tetragonal Ga$_{4}$AlAs$_{5}$ (I$\bar{4}$, #82)
functional: DFT-PBEsol
highest Γ-point phonon frequency of the simulation cell: 344.6 cm-1

monoclinic Mg$_{2}$SiTe$_{3}$Se (Cm, #8)
functional: DFT-r2SCAN
highest Γ-point phonon frequency of the simulation cell: 393.9 cm-1
Mg$_{2}$SiSe$_{4}$–Mg$_{2}$SiTe$_{4}$ mixing energy (I$\bar{4}$2m endmembers as reference): 8.210 meV atom⁻¹

tetragonal In$_{4}$SbPBi$_{2}$ (I$\bar{4}$, #82)
functional: vdW-DF2
highest Γ-point phonon frequency of the simulation cell: 237.2 cm-1
In$_{2}$SbBi–In$_{2}$PBi mixing energy (I$\bar{4}$2d endmembers as reference): 6.132 meV atom⁻¹

orthorhombic CdO (Pnma, #62), lattice fixed to that of HgO
functional: rVV10
highest Γ-point phonon frequency of the simulation cell: 512.8 cm-1

orthorhombic Sc$_{2}$IrAg (Immm, #71)
functional: PET-OMat-S (machine-learned potential)
highest Γ-point phonon frequency of the simulation cell: 262.8 cm-1

InSeI (C2/m)
functional: DFT (LDA)
highest Γ-point phonon frequency of the simulation cell: 219.7 cm-1

orthorhombic YAt$_{3}$ (Cmcm, #63)
functional: r2SCAN+D3(BJ)
highest Γ-point phonon frequency of the simulation cell: 167.9 cm-1

orthorhombic LaAu$_{2}$ZnSn (F222, #22)
functional: MACE-MPA-0 (machine-learned potential)
highest Γ-point phonon frequency of the simulation cell: 164.5 cm-1

ZrTiCl4F2 (I4/mmm)
functional: SevenNet-l3i5 (machine-learned potential)
highest Γ-point phonon frequency of the simulation cell: 399.9 cm-1

CsRb3Br8 (Cm)
functional: DFT-r2SCAN
highest Γ-point phonon frequency of the simulation cell: 209.7 cm-1
CsBr$_{2}$–RbBr$_{2}$ mixing energy (C2/m endmembers as reference): 2.805 meV atom⁻¹

β-HgS
functional: DFT-r2SCAN
highest Γ-point phonon frequency of the simulation cell: 269.7 cm-1

orthorhombic SrCaTi$_{2}$O$_{6}$ (Imm2, #44)
functional: r2SCAN+D3(BJ)
highest Γ-point phonon frequency of the simulation cell: 839.3 cm-1